Simulation summary

the reaction cyclo[CCCH(O)CHCH]* → cyclo[CCCCH(O)CH]* + H* on Ru(10-15)
functional: harmonic transition-state theory on optB88-vdW//rev-vdW-DF2
remark: the same calculation in rev-vdW-DF2 missed its lab check on barriers
log10 k_fwd (s⁻¹) at 200 °C: 5.7
log10 k_fwd (s⁻¹) at 300 °C: 7.1
log10 k_fwd (s⁻¹) at 400 °C: 8.0
log10(k_rev/s⁻¹) at 300 °C, per site at unit coverages: 6.9

reaction Ni(Me-amd)* + H* → Ni* + HMe-amd* on Ni/Si-terminated NiSi(111), HMe-amd: N,N'-dimethylacetamidine, Me-amd: N,N'-dimethylacetamidinate
functional: harmonic transition-state theory on r2SCAN+rVV10//rev-vdW-DF2
remark: the same calculation in rev-vdW-DF2 missed its lab check on barriers; the saddle is only one stage's, and another may be higher; DFT didn't follow the whole path
log10 of the forward rate constant in s⁻¹ at 200 °C, per site at unit coverages: -3.4
log10 of the forward rate constant in s⁻¹ at 300 °C, per site at unit coverages: -0.5
log10 of the forward rate constant in s⁻¹ at 400 °C, per site at unit coverages: 1.6
log10(k_rev/s⁻¹) at 300 °C, per site at unit coverages: 3.8

elementary step CH2CHCH2* + O* → CH2CCH2* + OH* on Ir(211)
functional: harmonic transition-state theory on r2SCAN+rVV10//rev-vdW-DF2
remark: the same calculation in rev-vdW-DF2 missed its lab check on barriers; a much lower path may exist
log10 of the forward rate constant in s⁻¹ at 200 °C, per site at unit coverages: -10.5
log10 of the forward rate constant in s⁻¹ at 300 °C, per site at unit coverages: -6.5
log10 of the forward rate constant in s⁻¹ at 400 °C, per site at unit coverages: -3.7
log10(k_rev/s⁻¹) at 300 °C, per site at unit coverages: -2.6

decomposition of surface-bound Al(CH3)Br2 to surface-bound Al(CH3)Br and bromine adatom on Mo(111)
functional: harmonic transition-state theory on RPBE//rev-vdW-DF2
log10 k_fwd (s⁻¹) at 200 °C: 10.8
log10 k_fwd (s⁻¹) at 300 °C: 11.0
log10 k_fwd (s⁻¹) at 400 °C: 11.2
log10(k_rev/s⁻¹) at 300 °C, per site at unit coverages: 8.1
reactive sticking coefficient at 300 °C (log10): 0.0

the reaction HCl* + O* → OH* + Cl* on Si-terminated Mo5Si3(110)
functional: harmonic transition-state theory on optB88-vdW//rev-vdW-DF2
remark: the same calculation in rev-vdW-DF2 missed its lab check on barriers
log10 of the forward rate constant in s⁻¹ at 200 °C, per site at unit coverages: 10.7
log10 of the forward rate constant in s⁻¹ at 300 °C, per site at unit coverages: 10.8
log10 of the forward rate constant in s⁻¹ at 400 °C, per site at unit coverages: 10.9
log10(k_rev/s⁻¹) at 300 °C, per site at unit coverages: 2.9

reaction Ni(tmeda)(C2H5)Cl* → Ni(tmeda)Cl* + C2H5* on Al/Ni-terminated NiAl(110), tmeda: tetramethylethylenediamine
functional: harmonic transition-state theory on r2SCAN+rVV10//rev-vdW-DF2
remark: the same calculation in rev-vdW-DF2 missed its lab check on barriers
log10 k_fwd (s⁻¹) at 200 °C: 5.4
log10 k_fwd (s⁻¹) at 300 °C: 6.7
log10 k_fwd (s⁻¹) at 400 °C: 7.7
log10(k_rev/s⁻¹) at 300 °C, per site at unit coverages: -0.5

surface reaction AlO_ad → Al_ad + O_ad on the Al termination of RuAl(100)
functional: harmonic transition-state theory on optB88-vdW//rev-vdW-DF2
remark: the same calculation in rev-vdW-DF2 missed its lab check on barriers
log10 k_fwd (s⁻¹) at 200 °C: 0.4
log10 k_fwd (s⁻¹) at 300 °C: 2.6
log10 k_fwd (s⁻¹) at 400 °C: 4.1
log10(k_rev/s⁻¹) at 300 °C, per site at unit coverages: 9.7

reaction AlH3(N(CH3)3)* → AlH2(N(CH3)3)* + H* on Al-terminated θ-CuAl2(001) precovered with 1.1 dmap per nm², 1.83 nm² cell, dmap: 1-dimethylamino-2-propoxide
functional: harmonic transition-state theory on optB88-vdW//rev-vdW-DF2
remark: the same calculation in rev-vdW-DF2 missed its lab check on clean surfaces' barriers; the surface itself rearranges; may be too fast, as any rise to the separated fragments isn't counted
log10 k_fwd (s⁻¹) at 200 °C: 8.8
log10 k_fwd (s⁻¹) at 300 °C: 9.7
log10 k_fwd (s⁻¹) at 400 °C: 10.3
log10 γ (reaction probability per gas-phase collision with the surface, no blocking by the layer, 300 °C): 0.0

ring-opening step cyclo[CH(O)CHCHCHCH]* -> CHCHCHCHCHO* on the Rh(111) surface
functional: harmonic transition-state theory on optB88-vdW//rev-vdW-DF2
remark: the same calculation in rev-vdW-DF2 missed its lab check on barriers
log10 k_fwd (s⁻¹) at 200 °C: 6.5
log10 k_fwd (s⁻¹) at 300 °C: 7.7
log10 k_fwd (s⁻¹) at 400 °C: 8.6
log10 kb(300 °C) in s⁻¹, backward reaction: 4.0

SiH2SiH2(ads) → 2 SiH2(ads) on IrSi(011) (Si termination, cell axes b < a < c)
functional: harmonic transition-state theory on optB88-vdW//rev-vdW-DF2
remark: the same calculation in rev-vdW-DF2 missed its lab check on barriers; an adsorbate has partly split; a pose with a barely broken bond is lower
log10 k_fwd (s⁻¹) at 200 °C: 7.0
log10 k_fwd (s⁻¹) at 300 °C: 8.0
log10 k_fwd (s⁻¹) at 400 °C: 8.7

the reaction Ta(CH3O)* + H* → Ta* + CH3OH* on Al-terminated Al3Ta(110)
functional: harmonic transition-state theory on rev-vdW-DF2
remark: this method missed its lab check on barriers; only an estimate, as no saddle converged
log10 of the forward rate constant in s⁻¹ at 200 °C, per site at unit coverages: -8.4
log10 of the forward rate constant in s⁻¹ at 300 °C, per site at unit coverages: -4.7
log10 of the forward rate constant in s⁻¹ at 400 °C, per site at unit coverages: -2.2
log10(k_rev/s⁻¹) at 300 °C, per site at unit coverages: 9.0

decomposition of surface-bound HCOO to surface-bound CO2 and hydrogen adatom on Cu(111)
functional: harmonic transition-state theory on optB88-vdW//rev-vdW-DF2
remark: the same calculation in rev-vdW-DF2 missed its lab check on barriers
log10 k_fwd (s⁻¹) at 200 °C: 3.0
log10 k_fwd (s⁻¹) at 300 °C: 4.9
log10 k_fwd (s⁻¹) at 400 °C: 6.2
log10(k_rev/s⁻¹) at 300 °C, per site at unit coverages: 4.6

the reaction Ta(NH)Br2* → TaNBr2* + H* on N-terminated ε-TaN(10-11)
functional: harmonic transition-state theory on rev-vdW-DF2
remark: this method missed its lab check on barriers
log10 k_fwd (s⁻¹) at 200 °C: 3.5
log10 k_fwd (s⁻¹) at 300 °C: 5.2
log10 k_fwd (s⁻¹) at 400 °C: 6.4
log10(k_rev/s⁻¹) at 300 °C, per site at unit coverages: -1.5

the reaction Co(CO)3(NO)* → Co(CO)2(NO)* + CO* on Co(0001)
functional: harmonic transition-state theory on optB88-vdW//rev-vdW-DF2
remark: the same calculation in rev-vdW-DF2 missed its lab check on barriers; a ligand is bound by another atom than usual; it probably has a faster way to split; no saddle, as the path falls straight to the products
log10 k_fwd (s⁻¹) at 200 °C: 10.4
log10 k_fwd (s⁻¹) at 300 °C: 10.7
log10 k_fwd (s⁻¹) at 400 °C: 10.9

the reaction Ti(CH3CH(CH3)O)2(NH2)* + H* → Ti(CH3CH(CH3)O)(NH2)* + CH3CH(CH3)OH* on N/Ti-terminated TiN(100)
functional: harmonic transition-state theory on RPBE//rev-vdW-DF2
remark: the saddle is only one stage's, and another may be higher; DFT didn't follow the whole path
log10 of the forward rate constant in s⁻¹ at 200 °C, per site at unit coverages: -2.5
log10 of the forward rate constant in s⁻¹ at 300 °C, per site at unit coverages: 0.2
log10 of the forward rate constant in s⁻¹ at 400 °C, per site at unit coverages: 2.2
log10(k_rev/s⁻¹) at 300 °C, per site at unit coverages: 9.2

loss of one H atom from adsorbed CH3 to the surface, forming CH2* and H*, on Si-terminated CoSi2(111)
functional: harmonic transition-state theory on r2SCAN+rVV10//rev-vdW-DF2
remark: the same calculation in rev-vdW-DF2 missed its lab check on barriers
log10 k_fwd (s⁻¹) at 200 °C: 6.6
log10 k_fwd (s⁻¹) at 300 °C: 7.6
log10 k_fwd (s⁻¹) at 400 °C: 8.4
log10(k_rev/s⁻¹) at 300 °C, per site at unit coverages: 9.3

reaction NH* → H* + N* on Sc/Si-terminated ScSi(010) (axes c < a < b)
functional: harmonic transition-state theory on optB88-vdW//rev-vdW-DF2
remark: the same calculation in rev-vdW-DF2 missed its lab check on barriers; the program warned about an electronic state
log10 k_fwd (s⁻¹) at 200 °C: 1.2
log10 k_fwd (s⁻¹) at 300 °C: 3.4
log10 k_fwd (s⁻¹) at 400 °C: 4.9

surface reaction CH2NH(a) → CH2(a) + NH(a) on ZrSi2(021) terminated by Si (cell with c < a < b)
functional: harmonic transition-state theory on optB88-vdW//rev-vdW-DF2
remark: the same calculation in rev-vdW-DF2 missed its lab check on barriers
log10 k_fwd (s⁻¹) at 200 °C: 5.3
log10 k_fwd (s⁻¹) at 300 °C: 6.7
log10 k_fwd (s⁻¹) at 400 °C: 7.8
log10(k_rev/s⁻¹) at 300 °C, per site at unit coverages: -3.8
reactive sticking coefficient at 300 °C (log10): 0.0

reaction of adsorbed NbCl with adsorbed H to give adsorbed Nb and adsorbed HCl on the Si-terminated (10-12) surface of NbSi2
functional: harmonic transition-state theory on RPBE//rev-vdW-DF2
log10 of the forward rate constant in s⁻¹ at 200 °C, per site at unit coverages: -15.8
log10 of the forward rate constant in s⁻¹ at 300 °C, per site at unit coverages: -10.8
log10 of the forward rate constant in s⁻¹ at 400 °C, per site at unit coverages: -7.2

reaction Hf(N(CH3)2)2(NH2)* → Hf(N(CH3)2)2(NH)* + H* on Hf/N-terminated HfN(100)
functional: harmonic transition-state theory on RPBE//rev-vdW-DF2
remark: the program warned about an electronic state; the barrier may be too low, as DFT didn't follow the whole path
log10 k_fwd (s⁻¹) at 200 °C: 5.3
log10 k_fwd (s⁻¹) at 300 °C: 6.6
log10 k_fwd (s⁻¹) at 400 °C: 7.6
log10(k_rev/s⁻¹) at 300 °C, per site at unit coverages: -1.2

the reaction Ni(dmap)2* → Ni(CH3N(CH2)CH2CH(CH3)O)(dmap)* + H* on Ni(111), dmap: 1-dimethylamino-2-propoxide
functional: harmonic transition-state theory on r2SCAN+rVV10//rev-vdW-DF2
remark: the same calculation in rev-vdW-DF2 missed its lab check on barriers
log10 k_fwd (s⁻¹) at 200 °C: 4.8
log10 k_fwd (s⁻¹) at 300 °C: 6.2
log10 k_fwd (s⁻¹) at 400 °C: 7.2
reactive sticking coefficient at 300 °C (log10): 0.0

Al(CH3CH(CH3)O)I2(ad) → AlI2(ad) + CH3CH(CH3)O(ad) on γ-TiAl(110) (Al termination)
functional: harmonic transition-state theory on r2SCAN+rVV10//rev-vdW-DF2
remark: the same calculation in rev-vdW-DF2 missed its lab check on barriers; the slab's lower magnetic state isn't used
log10 k_fwd (s⁻¹) at 200 °C: 3.6
log10 k_fwd (s⁻¹) at 300 °C: 5.2
log10 k_fwd (s⁻¹) at 400 °C: 6.4
log10(k_rev/s⁻¹) at 300 °C, per site at unit coverages: 8.1
reactive sticking coefficient at 300 °C (log10): 0.0

dissociation of adsorbed cyclo[CH(SiH3)CHCHCHCH] into adsorbed Cp and adsorbed SiH3 on Ru/Si-terminated CsCl-type RuSi(110)
functional: harmonic transition-state theory on RPBE//rev-vdW-DF2
remark: it probably has a faster way to split
log10 k_fwd (s⁻¹) at 200 °C: 5.0
log10 k_fwd (s⁻¹) at 300 °C: 6.7
log10 k_fwd (s⁻¹) at 400 °C: 7.8
log10(k_rev/s⁻¹) at 300 °C, per site at unit coverages: 7.3
reactive sticking coefficient at 300 °C (log10): -6.4

reaction Al(C2H5)2* + TiI4* → Al(C2H5)2I* + TiI3* on the Al-terminated Al3Ti(110) surface
functional: harmonic transition-state theory on optB88-vdW//rev-vdW-DF2
remark: the same calculation in rev-vdW-DF2 missed its lab check on barriers; the saddle is only one stage's, and another may be higher; DFT didn't follow the whole path
log10 of the forward rate constant in s⁻¹ at 200 °C, per site at unit coverages: 10.0
log10 of the forward rate constant in s⁻¹ at 300 °C, per site at unit coverages: 10.3
log10 of the forward rate constant in s⁻¹ at 400 °C, per site at unit coverages: 10.6
log10(k_rev/s⁻¹) at 300 °C, per site at unit coverages: 10.6